First-principles data

Q: What does r²SCAN+rVV10 give for Cr1 Ir3 [Pm-3m, no. 221]?
A: The density of states within about 0.4 eV of the Fermi level is 0.686 states/eV per atom, the spin polarisation near the Fermi level is 35.87 % and the largest spin moment on one atom is 2.373 μB.

Q: What does rigid-ion Morse (force field) give for Ge1 O8 Zr3 [P-43m, no. 215]?
A: The elastic Debye temperature is 580.6 K.

Q: What does r²SCAN give for the (100) surface of GdAu2Si2 [I4/mmm] (4.2 Å film)?
A: The density of states within about 0.2 eV of the Fermi level is 0.304 states/eV per atom, the spin polarisation near the Fermi level is 6.57 % and the largest spin moment on one atom is 7.136 μB.

Q: What does r²SCAN+SOC give for Mo2 Nb1 V1(110) surface [Fm-3m, no. 225] (8.8 Å thick)?
A: The work function is 4.5 eV.

Task: estimate the PET-OMAD-S (machine-learned potential) result for Cd1 La1 Pd1 [P-62m, no. 189].
Answer: formation energy -0.7 eV per atom

Q: What does r²SCAN give for zircon-type ScVO4 [I41/amd]?
A: The shear modulus (Hill average) is 51.94 GPa, the Young's modulus (Hill average) is 140.9 GPa, the elastic constant C11 is 279.4 GPa, the elastic constant C12 is 83.99 GPa, the elastic constant C13 is 110.0 GPa and the elastic constant C33 is 316.6 GPa.

Q: What does HSE06 give for La1 Sb2 Ti1 [P4/nmm, no. 129]?
A: The density of states within about 0.2 eV of the Fermi level is 0.512 states/eV per atom.

Q: What does WC give for Au1 Ga1 Sc1 [P63/mmc, no. 194] (remark: doubtful: it includes the strain energy of another functional's geometry)?
A: The formation energy is -0.8 eV per atom.

Q: What does GGA-PBEsol give for Mn3 Mo1 Ti2(110) surface [P4/mmm, no. 123] (8.3 Å thick)?
A: The surface energy is 3.0 J/m².

Task: estimate the HSE06 result for the neutral titanium vacancy (site 5 of 5) in Cu8 Ti7 W1 [Amm2, no. 38] (32-atom simulation cell).
Answer: density of states within about 0.4 eV of the Fermi level 0.432 states/eV per atom

Task: estimate the HSE06 result for Au1 Ge2 Zr1 [P4/mmm, no. 123].
Answer: density of states within about 0.4 eV of the Fermi level 0.343 states/eV per atom

Q: What does HSE06 give for a zinc-for-gallium substitution in ordered Ga0.2Al0.8As0.4Sb0.6 [R3m, no. 160] (14.3% Zn substitution)?
A: The calculated widest gap near the Fermi level is 0.802 eV and the calculated gap between filled and empty levels is 0.000 eV.

Q: What does r²SCAN give for Ti2 W1 [P-3m1, no. 164]?
A: The density of states within about 0.4 eV of the Fermi level is 1.312 states/eV per atom.

Q: What does r²SCAN give for neutral antisite aluminum on the vanadium sublattice (3-fold site) in Al1 C2 V3 [P63/mmc, no. 194] (48-atom simulation cell)?
A: The density of states within about 0.4 eV of the Fermi level is 0.466 states/eV per atom.

Task: estimate the r²SCAN result for the neutral nitrogen vacancy (site 5 of 5) in ordered In0.8Al0.2N [Cm, no. 8] (30-atom simulation cell).
Answer: largest shift of a host atom 0.259 Å

Q: What does DD-RSH-CAM give for KTaO3 (KTO) [C2/m, no. 12]?
A: The calculated widest gap near the Fermi level is 7.747 eV and the calculated gap between filled and empty levels is 7.747 eV.
Measurements on KTaO3 (perovskite, Pm-3m) find a band gap of 3.6 eV.

Task: estimate the DSH result for ordered AlAs0.125P0.375Sb0.5 [C2, no. 5].
Answer: calculated band gap 1.8 eV

Q: What does GGA-PBEsol give for Hf4 In1 Rh1(110) surface [P4/mmm, no. 123] (9.1 Å thick)?
A: The work function is 4.1 eV.

Q: What does PET-OMAD-S (machine-learned potential) give for Ag1 Pd4 Sn1(100) surface [C2/m, no. 12] (4.2 Å thick)?
A: The surface energy is 1.7 J/m².

Task: estimate the r²SCAN result for Cu6 Ni1 Sc2(001) surface [C2/m, no. 12] (11.2 Å thick).
Answer: work function 3.5 eV

Q: What does HSE06 give for CuGe2As3 [Imm2]?
A: The calculated band gap is 0.0 eV.

Q: What does HSE12 give for Se1 Te2 Zn3(10-10) surface [P63mc, no. 186] (3.6 Å thick)?
A: The calculated band gap is 3.1 eV.

Task: estimate the r²SCAN result for a (110) slab of In3 Zr5 (t_film ≈ 8 Å, surface ∥ parent {101}_tet).
Answer: density of states within about 0.2 eV of the Fermi level 1.155 states/eV per atom

Q: What does r²SCAN give for a titanium-for-silicon substitution in Cr3Si-type trimolybdenum silicide (1 out of 8)?
A: The lattice constant a is 4.904 Å, the mean distance from the doped site to its 12 nearest neighbours is 2.777 Å and the change in volume per atom is 1.145 %.

Q: What does BEEF-vdW give for B1 Co6 Pb1 Sn1 [F-43m, no. 216]?
A: The magnetic moment is 0.4 μB per atom.

Task: estimate the HSE06+D3 result for a 2D sheet of In1 S3 Sc1 [P21/m, no. 11] (1 layer thick).
Answer: cleavage energy 0.2 J/m²

Q: What does GGA-PBEsol give for the (100) surface of RaBe2P2 [I4/mmm] (11.3 Å film)?
A: The electron affinity is 3.6 eV.

Task: estimate the HSE03 result for neutral antisite titanium on the tungsten sublattice (site 1 of 2) in N2 Ti1 W1 [P3m1, no. 156] (32-atom simulation cell).
Answer: density of states within about 0.4 eV of the Fermi level 0.457 states/eV per atom

Q: What does r²SCAN+D3(BJ) give for neutral antisite carbon on the nitrogen sublattice in C3 N1 Nb6 [R3, no. 146] (40-site supercell, all Δμ = 0 relative to the elemental phases)?
A: The formation energy is 1.4 eV.

Task: estimate the HSE06 result for Ca4 In2 O1(110) surface [I41/amd, no. 141] (8.6 Å thick) (remark: doubtful: it includes the strain energy of another functional's geometry).
Answer: surface energy 0.8 J/m²

Task: estimate the r²SCAN result for CsCl-type ZrZn.
Answer: lattice constant a 3.323 Å
Experiment gives it a = 3.336 Å (CsCl type).

Q: What does RS-DDH give for ceria (CeO2) [Fm-3m]?
A: The calculated widest gap near the Fermi level is 3.557 eV and the calculated gap between filled and empty levels is 3.557 eV.
Measurements on it find a band gap of 3.2 eV (bulk).